| Formula | Symmetry | Case | Theory | Remark | top zone-centre optical mode [cm-1] |
|---|---|---|---|---|---|
| tetragonal RbO4Cl | P42/nmc | - | MACE-MPA-0 (machine-learned potential) | without LO-TO splitting | 1030 |
| Rb3VTe4 | I-43m | - | PET-OMAD-S (machine-learned potential) | without LO-TO splitting | 303 |
| rhombohedral SnCdCl6 | R-3 | - | PBEsol | without LO-TO splitting | 302 |
| trigonal BiInAu2Ni | P3m1 | - | MACE-MPA-0 (machine-learned potential) | without LO-TO splitting | 162 |
| orthorhombic B5NPAs3 | Imm2 | - | GFN1-xTB (tight binding) | without LO-TO splitting | 827 |
| rhombohedral ZnCa2SO6 | R-3 | - | PBEsol | without LO-TO splitting | 753 |
| monoclinic PbGe2Br6 | C2/m | - | SevenNet-l3i5 (machine-learned potential) | without LO-TO splitting | 213 |
| monoclinic C5H4N2O2 | P21/m | 4 GPa | rVV10 | without LO-TO splitting | 3257 |
| cubic Au3Ge | Pm-3m | - | PBEsol | without LO-TO splitting | 129 |
| trigonal TlHgCsCl6 | P312 | - | PET-MAD-S 1.6 (machine-learned potential) | without LO-TO splitting | 235 |
| rhombohedral Pd3NiCo4 | R-3m | - | PET-OMat-S (machine-learned potential) | without LO-TO splitting | 289 |
| rhombohedral Ag2Cu3Pt2 | R3m | - | PET-OMAD-S (machine-learned potential) | without LO-TO splitting | 235 |